Crystal  Space group  System  Method  Remark  Result  expt.
PtNi$_3$  I4/mmm, no. 139  ferromagnetic  PBEsol  -  magnetic moment 0.57 μB per atom  Ni0.75Pt0.25 (alloy): saturation moment per atom 0.44 μB
Pb4SSe2Te  R3m  -  HSE06  doubtful  direction-averaged hole mass m$_h$ (harmonic mean) 0.135 m₀  -
ZrMnRhGe  F-43m, no. 216  -  BEEF-vdW  without LO-TO splitting  highest Γ-point phonon frequency 220 cm⁻¹  -
TiNbCo5Al  Pmm2  -  PET-OMat-S (machine-learned potential)  -  average volume per atom 12.3 Å³ per atom  -
CsCa$_2$BiO$_5$  Immm, no. 71  -  mBJ  -  electron effective mass 0.81 m₀  -
Ba$_2$BiTaO$_6$  C2/m, no. 12  [001] axis strained uniaxially by -0.75%  r2SCAN  -  median ħω of optical transitions 7.111 eV; strain-induced change in total energy 0.515 meV/atom; axial stress under uniaxial loading (tensile positive) -1.281 GPa  -
TaNbRe4Mo2  P-4m2  -  r2SCAN  -  formation enthalpy -0.10 eV/atom  -
LiAlSiGeO$_6$  P2, no. 3  -0.5% isotropic strain within the (010) plane  TASK  -  direction-averaged hole mass m$_h$ (harmonic mean) 2.545 m₀  -